Computed values

| Crystal | System | Theory | Remark | Core-level Hf 4f7/2 binding energy (from the vacuum level of the adsorbate-free surface, calibrated to one measured line) [eV] |
|---|---|---|---|---|
| fluorinated m-HfO2(-111) slab with 18.3 F atoms per nm² of surface | surface Hf atom (bonded to 4 F and 4 O; 2.3 Å below the adsorbate-free surface's top heavy atom) beside intact adsorbed iPrOH, coverage 0.76 per nm² | HSE06 ΔSCF on r²SCAN+rVV10 geometries | its lab check passed, but had no case like this; the surface is metastable, as it has a lower form; its calibration, in a metal, may not carry over; a bond of the surface opens; less sure for a transition metal in a compound | 24.96 |